Computed values

Task: estimate the DFT (LDA) result for monoclinic AgGa<sub>2</sub>S<sub>3</sub>Br (space group Cm, #8).
Answer: mean electron effective mass 0.21 m_e

Task: estimate the SevenNet-0 (machine-learned potential) result for VMoPd8 (space group P4/m).
Answer: shear modulus (Hill average) 30.21 GPa, Young's modulus (Hill average) 85.76 GPa, elastic constant C11 209.0 GPa, elastic constant C12 145.0 GPa, elastic constant C13 175.9 GPa and elastic constant C33 183.4 GPa

Q: What does DFT-PBEsol give for Mg2Co10As3P (space group C2)?
A: The volume is 12.3 Å³/atom.

Task: estimate the DFT-HSE06 result for Mg2SnO4 (space group Cmc21).
Answer: formation energy -2.28 eV/atom

Q: What does DFT-HSE06 give for orthorhombic ZrGa (space group Cmcm, #63) (at the lattice parameters of ZrSi)?
A: The density of states within about 0.2 eV of the Fermi level is 0.429 states/eV per atom and the mean Fermi velocity is 5.610 10⁵ m/s.

Task: estimate the DFT-r2SCAN result for orthorhombic SnGe<sub>11</sub> (space group C222, #21) (ε<sub>biax</sub> = -1.5% in the (010) plane, all other strains zero).
Answer: energy relative to the unstrained cell 6.073 meV/atom and mean in-plane stress, positive in tension -2.686 GPa

Task: estimate the PBEsol+D3(BJ) result for rhombohedral Cd<sub>2</sub>Zn<sub>3</sub>SSe<sub>4</sub> (space group R3m, #160).
Answer: volume 23.1 Å³/atom

Q: What does BLYP give for rhombohedral Sb<sub>3</sub>InTe<sub>6</sub> (space group R3m, #160)?
A: The density of states within about 0.2 eV of the Fermi level is 0.054 states/eV per atom.

Task: estimate the PBEsol+DMFT result for tetragonal Ti<sub>2</sub>CoCu (space group P4/mmm, #123) (at the lattice parameters of Ti<sub>2</sub>CoAu).
Answer: largest lasting moment of a d shell in the paramagnet 0.555 μB, largest instantaneous moment of a d shell 1.676 μB and mass enhancement of the quasiparticles 1.585

Task: estimate the DFT-r2SCAN result for monoclinic Fe<sub>2</sub>S<sub>3</sub> (space group C2/m, #12) (remark: doubtful).
Answer: formation energy -0.35 eV/atom

Q: What does WC give for cubic Ba<sub>2</sub>IrZnS<sub>6</sub> (space group Fm-3m, #225)?
A: The formation energy is -0.88 eV/atom.

Task: estimate the DFT-PBEsol result for cubic ReNi<sub>7</sub> (space group Fm-3m, #225).
Answer: density of states within about 0.2 eV of the Fermi level 1.555 states/eV per atom, spin polarisation near the Fermi level -23.27 %, shear modulus (Hill average) 103.6 GPa, Young's modulus (Hill average) 273.5 GPa, elastic constant C11 335.9 GPa and elastic constant C12 212.9 GPa

Q: What does BEEF-vdW give for WAlSe4 (space group Cmmm)?
A: The volume is 23.2 Å³/atom.

Task: estimate the DFT (LDA) result for cubic SrPtSn (space group P2<sub>1</sub>3, #198).
Answer: density of states within about 0.4 eV of the Fermi level 0.407 states/eV per atom

Q: What does DFT-PBEsol give for tetragonal Ta<sub>4</sub>Ni (space group I4/m, #87)?
A: The bulk modulus is 209 GPa.

Task: estimate the DFT-r2SCAN result for Hg5S2Te3 (space group I-4m2).
Answer: lattice constant a 4.500 Å, lattice constant c 31.25 Å, density 7.610 g/cm³, mean distance to the nearest neighbour 2.704 Å, shortest distance from Te to its first shell of neighbours 2.815 Å and longest distance from Te to its first shell of neighbours 2.824 Å